{"formula": "unmodified (001) face of monoclinic-phase WO3", "case": "etch step *OH + *OH → *O + H2O(g) (H2O forming from OH and a neighbouring OH; once the site has reacted with 2 HBr), A = 1.08 nm² per surface cell", "xc": "r2SCAN+rVV10", "r(O-H) at the TS, bond formed [Å]": 1.25, "O-H separation at the saddle point (bond broken in the reaction) [Å]": 1.19, "O-W separation at the saddle point (bond broken in the reaction) [Å]": 2.01, "lower bound on the imaginary frequency of the transition state [cm⁻¹]": 1137}
{"formula": "complexation equilibrium [Zn(H2O)6]²⁺ + C5H7NO4²⁻ ⇌ [Zn(C5H7NO4)(H2O)4] + 2 H2O in water", "case": "ligand, in any protonation state: L-glutamate", "xc": "PBE0-D3(BJ)/SMD//B3LYP-D4 with 12 explicit outer waters", "remark": "the same calculation in ωB97M-V/SMD missed its lab check; the method's mean absolute error on like measurements is 3.3 log units", "log₁₀ K_bind (25 °C)": 10.0}